With DFT-PBEsol, we obtain for the band of the Mo-N stretch of N bonded to Mo and Si (mixed with the twist of NH2 bonded to two Si; Si-N stretch of N bonded to Mo and Si; one mode per cell) at the reacting site before the step N-MoF5* + NH3 → N-MoF4(NH2)* + HF (earlier: MoF6 binds at N-H and loses F as HF; one surface proton had also moved) on β-Si3N4(0001) with 6.0 NH2 and 6.0 NH per nm² (1.5 nm² cell) (remark: such values missed their lab check in r2SCAN+rVV10) a band position (harmonic approximation) of 1070 cm⁻¹.

Calculations on interstitial F next to interstitial O in zinc-blende SiGe (space group F-43m) (an ordered alloy, charge -1, Cs symmetry, local vibrational mode: the 3rd highest of 7 found about its light atoms, mainly a stretch of Si-F) with RPBE at r2SCAN's lattice (remark: the defect has a further local mode, which wasn't calculated) yield an ω_harm (64-site cell, 1 k-point) of 422 cm⁻¹.

With DFT-r2SCAN, we obtain for the vacancy-hydrogen pair (V_Hf–H_i) in hafnon (HfSiO4) (charge -1, C1 symmetry, local vibrational mode: the highest of 3 found about its light atoms, mainly a stretch of O-H) (remark: further local modes may be missing) a harmonic wavenumber ν̃ of 3521 cm⁻¹, a harmonic LVM frequency ω after D-for-H substitution at the defect of 2568 cm⁻¹ and a harmonic wavenumber after ¹⁶O → ¹⁸O isotopic substitution of one oxygen atom 0.98 Å from the defect's hydrogen of 3510 cm⁻¹.

With DFT-r2SCAN, we obtain for B on Si's site next to P on Si's site in alpha-quartz SiO2 (space group P3221) (charge +1, C1 symmetry, local vibrational mode: the highest of 2, in a phonon gap) (remark: its lab check passed, but had no case like this) a harmonic wavenumber ν̃ of 1000 cm⁻¹, a harmonic wavenumber ν̃ after ¹¹B → ¹⁰B isotope substitution of the defect boron atom of 1010 cm⁻¹ and a harmonic wavenumber after ¹⁶O → ¹⁸O isotopic substitution of one oxygen atom 1.44 Å from the defect's boron of 966 cm⁻¹.

With HSE06 at r2SCAN's lattice, we obtain for an oxygen self-interstitial in c-In2O3 (charge 0, C1 symmetry, local vibrational mode: the only one, mainly a stretch of O-O) (remark: its lab check passed, but had no case like this) a harmonic wavenumber ν̃ of 1005 cm⁻¹.

Calculations on the band of the Ge-H stretch of GeH bonded to three Ge (one mode per cell) at the reacting site after the step GeH3* → GeH* + H2(g) (at two bonded surface atoms (Ge-GeH3 and Ge-H)) on Ge(110) covered with hydrogen except at the reacting site (1.4 nm² cell) with rev-vdW-DF2 (remark: the product may have lower forms) yield a band position (harmonic approximation) of 1975 cm⁻¹.

Calculations on the band of the bend of OH bonded to two Al (the highest in wavenumber of 3 such; 6 modes per cell) at the reacting site before the step O-H* + HfCl4 → O-HfCl3* + HCl on hydroxylated α-Al2O3(0001), with 15.3 bridging OH per nm² (1.4 nm² cell) with rev-vdW-DF2 (remark: such values missed their lab check in r2SCAN+rVV10) yield a mean harmonic wavenumber weighted by IR intensity of 905 cm⁻¹.

With rev-vdW-DF2, we obtain for the band of the Si-H stretch of SiH bonded to three Si (3 modes per cell) at the reacting site before the step SiHCl3(g) → SiHCl2* + Cl* (at two bonded surface atoms (bare Si and bare Si)) on Si(110) covered with hydrogen except at the reacting site (1.3 nm² cell) a mean harmonic wavenumber weighted by IR intensity of 2074 cm⁻¹.